Simulation summary

PBE0-D3(BJ) on r²SCAN+rVV10 geometries gives the reaction Si-CH3 + H2S → Si-SH + CH4 of one molecule with one Si-CH3 bond in amorphous SiC:H dielectric whose H atomic fraction is 42% (represented by Si40C44H60) (at one typical 1.86 Å bond of the attacked SiC4 unit, leaving-group C attached to 3 H and 1 Si, its other bonds at 107°, 113° and 114° to this one) (remark: not checked against measurements; the glass is a bond-switching model) an energy of the molecule beside the bond before it reacts (relative to the free gas and the empty glass) of -0.13 eV. r²SCAN+rVV10 gives the reaction Ge-Se + HF → Ge-F + H-Se of one molecule with one Ge-Se bond in GeSe2 in non-crystalline form (single reaction site picked for a low TS: breaking bond 2.44 Å, first shell of attacked Ge 2 Se, first shell of leaving Se 2 Ge, angle at leaving atom 94°) (remark: not checked against measurements; a learned potential made the glass) an energy of the molecule beside the bond before it reacts (relative to the free gas and the empty glass) of -0.40 eV.